Formula	Space group	System	Functional	Remark	Result
gas-phase dissociation ZrMeCl2 → ZrMeCl + Cl	-	-	PBE0-D3(BJ)//ωB97X-D3(BJ)	not checked against measurements; a ground state's spin is unsure	bond strength (BDE, 0 K) 5.31 eV
fluorinated α-Al2O3(0001), with 15.3 F per nm²	-	reaction Al* + F* + SiI4(g) → AlI* + SiFI3(g) at a top Al atom (originally bonded to 3 O and 3 F), 1.37 nm² cell	rev-vdW-DF2//r²SCAN+rVV10	not checked against measurements	reaction energy of ligand uptake 1.34 eV
(0001) face of bare cobalt	-	ordered monolayer of the phosphonic acid C11H25O4P (R-PO(OH)2 → RPO3H* + ½ H2, R = 11-hydroxyundecyl), Γ = 3.17 molecules nm⁻², 1/cell	rev-vdW-DF2	not checked against measurements	ΔE_rxn per molecule (vs uncoated surface + gas, negative if favourable) -2.58 eV; area-normalized reaction energy with respect to the uncoated substrate and the vapor (negative values favorable) -8.2 eV/nm²; substrate workfunction (WF) before SAM deposition 5.22 eV
vanadium substitutional V_Zr in free-standing ML 1T-ZrSe2	-	-	hybrid DFT (HSE06)	the spin is unsure; a carrier spreads over the cell; such sites, shapes and spins missed their lab check	net spin polarization N_↑ − N_↓ in the 0 charge state 3 μ_B
vacancy-compensated Sb-doped ZrO2 (monoclinic, P21/c) with 6.25% Sb on cation sites and 1.56% vacancies on O sites	-	0 GPa, Zr30Sb2O63 quasirandom supercell, single configuration	r²SCAN+rVV10	not checked against measurements	shortest axis of the pseudocubic unit cell 5.137 Å; pseudocubic lattice parameter bpc, with apc ≤ bpc ≤ cpc 5.254 Å; maximum pseudocubic lattice parameter 5.301 Å
reaction Ta(N(CH3)2)2(NH3)* → Ta(N(CH3)2)2(NH2)* + H* on N-terminated ε-TaN(10-11)	-	-	harmonic transition-state theory on rev-vdW-DF2	this method missed its lab check on barriers	log10 kf(200 °C) in s⁻¹ 6.9; log10 kf(300 °C) in s⁻¹ 7.8; log10 kf(400 °C) in s⁻¹ 8.5; log10 of the reverse rate constant in s⁻¹ at 300 °C, per site at unit coverages -4.3
AlN	-	silicon dopant on a nitrogen site (SiN), total magnetic moment 1 μB for q = 0 and 0 μB for q = -1	DFT (r2SCAN)	such values missed their lab check	structural relaxation energy of the q = 0 state from the atomic positions of the q = -1 state 0.67 eV; electron–phonon coupling strength (Huang–Rhys factor) in charge state 0, from the geometry of charge state -1 12; 1D effective phonon energy ħΩ, charge 0, 0/-1 CCD 45 meV; structural relaxation energy of the q = -1 state from the atomic positions of the q = 0 state 0.69 eV; electron–phonon coupling strength (Huang–Rhys factor) in charge state -1, from the geometry of charge state 0 12; 1D effective phonon energy ħΩ, charge -1, 0/-1 CCD 46 meV
superlattice intrinsic stacking fault on (1 1 1) with displacement vector 1/3[-1 -1 2] in L12 Al3Lu	-	-	DFT (r2SCAN)	not checked against measurements	stacking fault energy 0.146 J/m²
an O vacancy with added N near the interface of amorphous SiO2 on amorphous InGaZnO4	-	1.3 Å into the amorphous InGaZnO4 from interface 1	DFT (r2SCAN)	one site in one model; a lower structure may be missing; not checked against measurements	passivation reaction energy referenced to N2 molecules, with the Fermi level at mid-gap of amorphous InGaZnO4 (negative = exothermic) 3.02 eV; energy change on passivation from NH3, evolving 3/2 H2, with the Fermi level at midgap of amorphous InGaZnO4 (exothermic < 0) 4.01 eV
the aqueous cleavage of the Zn-O bond of Zn(OH)(H2O)2-OGa(OH)2(H2O) (a cluster model of an oxide of In, Ga, Zn or Sn, such as IGZO or ITO) by oxalic acid	-	3 further explicit waters, etchant at 1 mol/L, a path on which the metal first binds the new group	ωB97M-V/C-PCM//B3LYP-D4	this method missed its lab check; includes the metal's uptake of water; the metal may hold too few waters; forms with a further bridge, which can be much lower, were left out	ΔG_TS4 relative to the sum of the isolated reactants (Zn-O scission, T = 25 °C) -42.4 kJ/mol; relative Gibbs energy of the post-reaction complex (25 °C, separated reactants as zero) -65.3 kJ/mol
the gas-phase reaction InCl2(NEt2) → InCl2(NHEt) + C2H4	-	-	transition-state theory on ωB97M(2)//PBE0-D3(BJ)	not checked against measurements; the program warned about an electronic state	common logarithm of the unimolecular rate coefficient in the high-pressure limit (s⁻¹), 200 °C -17.6; common logarithm of the unimolecular rate coefficient in the high-pressure limit (s⁻¹), 300 °C -12.1; common logarithm of the unimolecular rate coefficient in the high-pressure limit (s⁻¹), 400 °C -8.3
amorphous Si3N4 surface with 4.3 F/nm² and 4.3 NH/nm²	-	etch step (*N)3SiF + H2O(g) → (*N)2SiF(OH) + *NH (H2O breaking the Si-N back bond), at the silicon atom that originally has one 1.58 Å Si-F bond and 1.73, 1.77 and 1.80 Å Si-N bonds, losing the 1.80 Å bond, 1.16 nm² per cell	r²SCAN+rVV10	its edge-sharing tetrahedra may be unusually reactive; one patch of a glass that a learned potential made; one site of one small amorphous model; the surface is metastable, as it has a lower form	change in outward dipole moment per cell from the initial surface to the adsorbed products 0.26 e Å
monoclinic HfO2	-	nitrogen-nitrogen pair (N_i–N_i), charge state +2, at the O site coordinated by 3 Hf at 2.04–2.14 Å	DFT (r2SCAN)	-	O QTAIM charge (single atom, 1.7 Å from the defect centre, lower-valued of 2 site types there) -0.84 e; O QTAIM charge (single atom, 1.7 Å from the defect centre, higher-valued of 2 site types there) -0.77 e; net atomic charge from Bader analysis for one O atom 2.4 Å from the center of the defect -1.29 e; average net Bader charge of 2 hafnium atoms at a distance of 2.6 Å from the defect centre 2.62 e; average net Bader charge of 2 oxygen atoms at a distance of 2.7 Å from the defect centre -1.33 e; net atomic charge from Bader analysis for one Hf atom 2.7 Å from the center of the defect 2.59 e
wurtzite GaN doped with 16.7% Gd on the cation sites	-	(0001) thin film under +1% biaxial strain, one quasirandom Ga40Gd8N48 supercell, monodomain state	DFT (r2SCAN)	not checked against measurements	piezoelectric coefficient e33 1.34 C/m²; piezoelectric coefficient e31 -0.45 C/m²; piezoelectric coefficient e15 -0.26 C/m²; e31,f -0.97 C/m²
H-covered GaN(0001)	-	reaction GaH(g) + H* → GaH2* (insertion in a surface bond) at a surface Ga atom, H on three top atoms in four, 1.05 nm² cell	ωB97M-V//r²SCAN+rVV10	not checked against measurements	energy barrier measured from the adsorbed state 1.87 eV; transition state energy with respect to the isolated reactants -0.45 eV; reverse activation energy 1.71 eV
4-layer stack of MoSi2N4 in AbBcBbA BcCaCcB AbBcBbA BcCaCcB stacking	-	atomic planes listed from the bottom, A/B/C for anions and a/b/c for cations	rev-vdW-DF2	not checked against measurements	van der Waals gap between the facing atomic planes of layers 1 and 2 from the bottom 2.992 Å; van der Waals gap between the facing atomic planes of layers 2 and 3 from the bottom 2.990 Å; van der Waals gap between the facing atomic planes of layers 3 and 4 from the bottom 2.992 Å
amorphous phase of In-Ga-Zn-O with 1:1:4 cation stoichiometry	-	hydroxyl's O at interstitial H (charge +1)	HSE06 on r²SCAN geometries	such values missed their lab check; a learned potential made the glass; some sites include a lasting rearrangement of the glass	size of the quadrupole coupling C_Q of ¹⁷O (mean over the 3 sites where it's bonded to 3 Zn) 4.99 MHz
c-BAs	-	carbon dopant on a boron site (CB), defect charge of +1	DFT (PBEsol)	-	onsite force constant Φii of the carbon atom along any direction 15.8 eV/Å²
gas-phase dissociation SiMe2(NC4H8)⁺ → SiMe(NC4H8) + CH3⁺	-	ligand: pyrrolidino	ωB97M-V//ωB97X-D3(BJ)	not checked against measurements	energy change on dissociation at 0 K 6.51 eV
second transition state in the aqueous cleavage of the Ge-N bond of Ge(OH)3-NHGeH3 (a cluster model of germanium oxynitride) by acid hydrolysis with H3O⁺	-	3 further explicit waters, etchant at 1 mol/L, associative path; at this point: H transfer	B3LYP-D4/C-PCM	-	Ge(central)–N(leaving) bond length 2.047 Å; absolute value of the imaginary frequency 558 cm-1
amorphous Ga2O3	-	Ga atom (neighbours O at 1.83, 1.83, 1.88 and 1.90 Å; nearest metal Ga at 2.99 Å; 2.45 Å from the defect) at interstitial H (charge 0; as unbonded H; nearest metals Ga at 2.4 Å, Ga at 2.4 Å, Ga at 2.5 Å, Ga at 2.7 Å and Ga at 3.0 Å)	DFT (r2SCAN)	a learned potential made the glass; this form is never the stable one in HSE06	spin-up minus spin-down s-electron count in the atomic PAW sphere -0.003 electrons; p contribution to the atom's net spin in its projector augmented-wave (PAW) sphere -0.005 electrons; d component of the site-projected spin magnetisation (PAW sphere) 0.001 electrons
C54 TiSi2	Fddd, orthorhombic	niobium–vacancy pair moving on the titanium sublattice, path: the lowest for long-range travel	RPBE	a rival form or path lies close; not checked against measurements	migration volume (positive if pressure raises the barrier) 10.1 Å³; slope of migration energy vs. tensile biaxial strain in the (001) plane -119 meV/%; slope of the hopping barrier versus tensile strain for uniaxial loading along [100] -24 meV/%
the gas-phase reaction SiH3(NMe2) + H2O → SiH2(NMe2)(OH) + H2	-	-	r²SCAN-D4//PBE0-D3(BJ)	-	reaction enthalpy change, ΔH_rxn (298 K) -100.2 kJ/mol
transfer of CH2CHCHCH from adsorbed Ru(CH2CHCHCH) to the Ru(10-15) surface, leaving a Ru adatom	-	-	harmonic transition-state theory on optB88-vdW//rev-vdW-DF2	the same calculation in rev-vdW-DF2 missed its lab check on barriers	log10 kf(200 °C) in s⁻¹ 7.7; log10 kf(300 °C) in s⁻¹ 8.6; log10 kf(400 °C) in s⁻¹ 9.2; log10 of the reverse rate constant in s⁻¹ at 300 °C, per site at unit coverages 12.3
gas-phase dissociation Si2Me6⁺ → SiMe2(SiMe3) + CH3⁺	-	-	ωB97M-V//ωB97X-D3(BJ)	not checked against measurements	energy change on dissociation at 0 K 5.76 eV
interstitial H in amorphous In-Ga-Zn oxide (In:Ga:Zn = 2:1:3)	-	162-atom sample no. 7	hybrid DFT (HSE06)	a learned potential made the glass; the activation energy is too high, to judge by measurements	long-range diffusion barrier relative to the most stable site, q = +1 1.21 eV
MoN	Pnma, orthorhombic	silver diffusing by the vacancy mechanism, on the Mo site, paired with a V_Mo, axes b < c < a	RPBE on r²SCAN geometries	not checked against measurements; the perfect host can distort, which makes this less sure; a structure wasn't relaxed in its final electronic state	vacancy–solute binding energy, positive for attraction 0.54 eV
tetragonal (P42/nmc) ZrO2 with Ti on 12.5% of the cation sites	-	clamped to the polar phase's (111) plane at -2% biaxial strain, in its own lowest orientation, one quasi-random Zr28Ti4O64 cell	DFT (PBEsol)	not checked against measurements; the tetragonal cell is distorted, and is tetragonal only on average	shortest axis of the pseudocubic unit cell 5.040 Å; pseudocubic lattice parameter bpc, with apc ≤ bpc ≤ cpc 5.048 Å; maximum pseudocubic lattice parameter 5.201 Å
silyl-transfer reaction Al(CH3)3 + SiH2Cl2 → Al(SiHCl2)(CH3)2 + CH4 in the gas phase	-	-	ωB97M-V//ωB97X-D3(BJ)	not checked against measurements	enthalpy of activation at 298 K (singlet pathway, from separated reactants) 128.7 kJ/mol
aqueous-phase [Ti(NH2O)(OH)3(H2O)]	-	roughly octahedral, singlet, ligand bound by 1 O on N and 1 amine N; ligand, in any protonation state: hydroxylamine	B3LYP-D4/C-PCM with no outer waters	-	O–H bond length of the H with the most positive partial charge 0.970 Å; zero-point vibrational energy (ZPVE) 243.9 kJ/mol; coordination number of the Ti center 6
polar orthorhombic (Pca21) ZrO2 with Ba on 3.12% of the cation sites and compensating vacancies on 1.56% of the O sites	-	(111) film at +3% biaxial strain, one quasi-random Zr31BaO63 cell, lowest unconstrained path found for polarization reversal in 32 formula units	DFT-LDA	not checked against measurements	ΔEsw (switching barrier) 14.8 meV per formula unit
the gas-phase reaction Ga(OEt) → GaH + MeCHO	-	-	r²SCAN-D4//PBE0-D3(BJ)	not checked against measurements; the saddle lies below the separated products	Δ‡H at 298 K (one step) 169.0 kJ/mol